DFT results

With DFT (PBEsol), we obtain for W2Ni2AgAu [Imma] a N(E) within ~0.4 eV of E_F of 0.513 states/eV per atom.
Calculations on ZnCuAl4O8 [F-43m] with AM05 yield a N(E) within ~0.4 eV of E_F of 0.259 states/eV per atom, a spin polarization P close to the Fermi level of -63.65 % and a largest on-site spin moment of 0.598 μB.
With DFT (r2SCAN), we obtain for PuIn3 [P4/mmm] (+2.4% biaxial strain in the (001) plane, other dimensions held) (remark: not the ground state) a N(E) within ~0.4 eV of E_F of 0.945 states/eV per atom and a largest on-site spin moment of 5.242 μB.
Calculations on Sr4Ti4O11 [Amm2] with v2-sregTM yield a N(E) within ~0.4 eV of E_F of 0.285 states/eV per atom, a spin polarization P close to the Fermi level of 11.69 % and a largest on-site spin moment of 0.262 μB.
Calculations on HfIr6Ge6 [P6/mmm] with DFT (PBEsol) yield a N(E) within ~0.4 eV of E_F of 0.288 states/eV per atom.
With rSCAN, we obtain for Ta3As2 [P4/m] a N(E) within ~0.4 eV of E_F of 0.473 states/eV per atom.
Calculations on Ca3Ta2O3Se4 [P6_3] (lattice parameters set to Ca3Ta2O3S4 values) with hybrid DFT (HSE06) (remark: doubtful: the average over energy may be far from the value at the Fermi level itself, and can even change the other way) yield a N(E) within ~0.4 eV of E_F of 0.209 states/eV per atom.
With DFT (r2SCAN), we obtain for Sr2Bi2S7 [Imma] (pressure: 4 GPa) (remark: doubtful) a N(E) within ~0.4 eV of E_F of 0.281 states/eV per atom.
With DFT (r2SCAN), we obtain for triclinic CuWO4 [P-1] a N(E) within ~0.4 eV of E_F of 0.354 states/eV per atom.
With DFT (r2SCAN), we obtain for Ba5Ga6 [P-6m2] (lattice parameters set to Ba5Al6 values) a N(E) within ~0.4 eV of E_F of 0.578 states/eV per atom, an arithmetic mean of the Voigt and Reuss shear moduli of 16.50 GPa, a polycrystalline Young's modulus (Hill) of 40.00 GPa, an elastic constant C11 of 46.35 GPa, an elastic constant C12 of 7.94 GPa and an elastic constant C13 of 14.83 GPa.
With DFT (PBEsol), we obtain for As4Al2NSb5 [Pm] a N(E) within ~0.4 eV of E_F of 0.269 states/eV per atom.
Calculations on Sr3Cu2Fe2O5S2 [I4/mmm] (+2% biaxial strain in the (001) plane) with OFR2 yield a N(E) within ~0.4 eV of E_F of 0.344 states/eV per atom, a spin polarization P close to the Fermi level of -16.89 % and a largest on-site spin moment of 3.528 μB.